Simulation summary

Formula & Case & Theory & Remark & Result \\
\hline
HfCl$_{4}$ on Si(100)(2×1) with a single OH and a single H on each dimer, the OH groups aligned on one side of the row & molecularly adsorbed at 0.85 per nm² & RPA@PBEsol//r²SCAN+rVV10 & not checked against measurements & binding energy to the surface (negative if bound) -1.14 eV \\
SiMe3(NH2) adsorbed on α-cristobalite SiO2(101) with 4.9 single silanols per nm² & molecularly adsorbed at 0.61 per nm² & HSE06-D3//r²SCAN+rVV10 & the same calculation in r2SCAN+rVV10 missed its lab check & binding energy to the surface (negative if bound) -0.93 eV \\
(1,3-cyclohexadiene)(methylcyclopentadienyl)iridium adsorbed on hydroxylated α-Al2O3(0001), with 15.3 bridging OH per nm² & molecularly adsorbed at 0.73 per nm² & HSE06-D3//r²SCAN+rVV10 & not checked against measurements & binding energy to the surface (negative if bound) -1.02 eV \\
CO$_{2}$ on the monoclinic HfO$_{2}$($\bar{1}$11) facet, hydroxylated with 2.3 terminal and 2.3 bridging OH per nm² and carrying 2.3 H$_{2}$O per nm² & molecularly adsorbed at 0.76 per nm² & r²SCAN+rVV10 & not checked against measurements & binding energy to the surface (negative if bound) -0.87 eV \\
Al(acac)(CH$_{3}$)$_{2}$(ads) on Ru(10$\bar{1}$5) & acac: acetylacetonate & r²SCAN+rVV10//rev-vdW-DF2 & the same calculation in rev-vdW-DF2 missed its lab check; some starts fell apart, so it may be short-lived & ΔE$_{ads}$ (negative for stable adsorption) -3.50 eV; formation energy referenced to solid Al and gas-phase CH$_{4}$, H$_{2}$O and H$_{2}$ 1.87 eV \\
BH$_{3}$ on O-precovered Mo(110) (8.0 O/nm²) & supercell area of 1.12 nm² & rev-vdW-DF2 & this method missed its lab check on clean surfaces; the layer rearranges into a higher form than its reference, and a lower one may exist & ΔE$_{ads}$ (negative for stable adsorption) -2.06 eV; adsorption energy relative to that on the clean surface (positive = destabilized) 0.91 eV \\
MeSO3H adsorbed on β-Si3N4(0001) with 6.0 F and 6.0 NH per nm² & molecularly adsorbed at 0.67 per nm² & rev-vdW-DF2//r²SCAN+rVV10 & not checked against measurements & binding energy to the surface (negative if bound) -0.63 eV \\